First-principles data

amorphous Si3N4 with 4.3 NH2 and 4.3 NH per 100 Å² of surface, reaction [C2H3O2]* + Ru(acac)3 → acac* + [C2H3O2]Ru(acac)2 (Ru(acac)3 = tris(acetylacetonato)ruthenium) at a full inhibitor layer of acetic acid (bound by AcOH + NH2* → C2H3O2* + NH3; 4.3 per nm²), less one molecule per cell,, A = 1.16 nm² per cell by r2SCAN+rVV10 (remark: not checked against measurements; its edge-sharing tetrahedra may be unusually reactive; one patch of a glass that a learned potential made; the slab has a lower form) → ΔETS (vs. separated reactants) 2.32 eV, energy barrier with respect to the adsorbed state 3.50 eV, reaction energy from the separated reactants to the adsorbed products 0.55 eV, reaction energy from the separated reactants to the separated products 0.82 eV
pristine Ru(0001), reaction HfCp(NMe2)3 → C11H22HfN3* + H* (by C-H scission; HfCp(NMe2)3 = (cyclopentadienyl)tris(dimethylamido)hafnium) at a full inhibitor layer of acetylacetone (enol) (bound by Hacac → C5H7O2* + ½ H2; 2.5 per nm²), less one molecule per cell,, A = 1.57 nm² per cell by rev-vdW-DF2//r2SCAN+rVV10 (remark: not checked against measurements) → ΔETS (vs. separated reactants) -0.30 eV, energy barrier with respect to the adsorbed state 0.64 eV, increase in TS energy caused by the inhibitor, relative to the uninhibited surface, each at its best site 2.04 eV, reaction energy from the separated reactants to the adsorbed products -0.79 eV
a-SiO2 slab with 4.1 surface OH per nm², reaction O-H* + HfCp2Cl2 → O-Hf(C5H5)2Cl* + HCl (HfCp2Cl2 = dichlorobis(cyclopentadienyl)hafnium) at a full inhibitor layer of (dimethylamino)trimethylsilane (bound by SiMe3(NMe2) + H* → SiC3H9* + C2H7N; 2.8 per nm²), less one molecule per cell,, A = 1.45 nm² per cell by HSE06-D3(BJ)//r2SCAN+rVV10 (remark: not checked against measurements; one patch of a glass that a learned potential made; the slab has a lower form) → ΔETS (vs. separated reactants) 0.68 eV, energy barrier with respect to the adsorbed state 1.63 eV, increase in TS energy caused by the inhibitor, relative to the uninhibited surface, each at its best site 1.14 eV, reaction energy from the separated reactants to the adsorbed products 0.60 eV, reaction energy from the separated reactants to the separated products 0.95 eV
a-HfO2 slab with 6.7 surface OH per nm², reaction O-H* + Hf(MeCp)2Me(OMe) → O-Hf(MeCp)2Me* + MeOH (Hf(MeCp)2Me(OMe) = methoxo(methyl)bis(methylcyclopentadienyl)hafnium) at a full inhibitor layer of bis(dimethylamino)dimethylsilane (bound by SiMe2(NMe2)2 + H* → SiC4H12N* + C2H7N; 1.7 per nm²), less one molecule per cell,, A = 1.19 nm² per cell by HSE06-D3(BJ)//r2SCAN+rVV10 (remark: not checked against measurements; one patch of a glass that a learned potential made) → ΔETS (vs. separated reactants) -0.58 eV, energy barrier with respect to the adsorbed state 1.09 eV, increase in TS energy caused by the inhibitor, relative to the uninhibited surface, each at its best site 0.27 eV, reaction energy from the separated reactants to the separated products -0.53 eV
pristine W(110), reaction Hf(OtBu)4 → Hf(OtBu)3* + OtBu* (Hf(OtBu)4 = tetrakis(tert-butoxo)hafnium) at a full inhibitor layer of acetic acid (bound by AcOH → C2H3O2* + ½ H2; 7.4 per nm²), A = 1.48 nm² per cell by optB88-vdW//r2SCAN+rVV10 (remark: not checked against measurements; a surface atom is drawn up, over an unknown barrier; from a constrained structure, not a true saddle; the inhibitors move aside, over an unknown barrier) → ΔETS (vs. separated reactants) 7.12 eV, energy barrier with respect to the adsorbed state 8.15 eV, increase in TS energy caused by the inhibitor, relative to the uninhibited surface, each at its best site 9.54 eV
pristine Mo(110), reaction [C6H5N]H* + GaMe3 → [C6H5N]GaMe2* + CH4 (GaMe3 = trimethylgallium) at a full inhibitor layer of aniline (bound by aniline → C6H6N* + ½ H2; 2.6 per nm²), A = 1.54 nm² per cell by optB88-vdW//r2SCAN+rVV10 (remark: not checked against measurements) → ΔETS (vs. separated reactants) 0.84 eV, energy barrier with respect to the adsorbed state 1.60 eV, reaction energy from the separated reactants to the adsorbed products -0.87 eV, reaction energy from the separated reactants to the separated products -0.67 eV
clean (100)-oriented TiN surface, reaction [C4H9O3P]H* + Mo(NtBu)2(NMe2)2 → [C4H9O3P]Mo(NtBu)2(NMe2)* + HNMe2 (Mo(NtBu)2(NMe2)2 = bis(tert-butylimido)bis(dimethylamido)molybdenum) at a full inhibitor layer of butylphosphonic acid (bound by BuPO3H2 → PC4H10O3* + ½ H2; 5.6 per nm²), A = 1.78 nm² per cell by r2SCAN+rVV10 (remark: not checked against measurements; from a constrained structure, not a true saddle) → ΔETS (vs. separated reactants) 8.58 eV
pristine Cu(111), reaction HfCp(NMe2)3 → Hf(C5H5)(NMe2)2* + NMe2* (HfCp(NMe2)3 = (cyclopentadienyl)tris(dimethylamido)hafnium) at a full inhibitor layer of 1-hexyne (bound by BuCCH → C6H9* + ½ H2; 6.1 per nm²), A = 1.48 nm² per cell by optB88-vdW//r2SCAN+rVV10 (remark: not checked against measurements; a surface atom is drawn up, over an unknown barrier; from a constrained structure, not a true saddle; its electronic state is in doubt) → ΔETS (vs. separated reactants) 3.43 eV, energy barrier with respect to the adsorbed state 4.09 eV, increase in TS energy caused by the inhibitor, relative to the uninhibited surface, each at its best site 3.83 eV
a-Al2O3 slab with 7.2 surface OH per nm², reaction [C5H7O2]* + Mo(cht)(CO)3 → [C5H7O2]Mo(cht)(CO)2* + CO (Mo(cht)(CO)3 = tricarbonyl(cycloheptatriene)molybdenum) at a full inhibitor layer of acetylacetone (enol) (bound by Hacac + OH* → C5H7O2* + H2O; 3.6 per nm²), A = 1.11 nm² per cell by ωB97M-V//r2SCAN+rVV10 (remark: not checked against measurements; an unconfirmed saddle; one patch of a glass that a learned potential made; the slab has a lower form) → ΔETS (vs. separated reactants) 0.85 eV, energy barrier with respect to the adsorbed state 1.62 eV
non-crystalline Ta2O5, reaction Ta-O + H2O → Ta-OH + H-O of one molecule with one Ta-O bond, for one representative 2.05 Å Ta–O bond, attacked Ta coordinated by 6 O, leaving O by 3 Ta, at 108° and 124° to the breaking bond by r2SCAN on r2SCAN+rVV10 geometries (remark: barely checked against measurements; a learned potential made the glass; other bonds change too; probably about 0.2 eV too low, to judge by coupled cluster on molecules; the search is unsure in glasses with a metal; the attacked bond doesn't fully break; a higher saddle may lie on the way) → reaction barrier measured from the free molecule and the empty glass 1.33 eV, activation energy relative to the molecule's lowest-energy state next to the bond 0.87 eV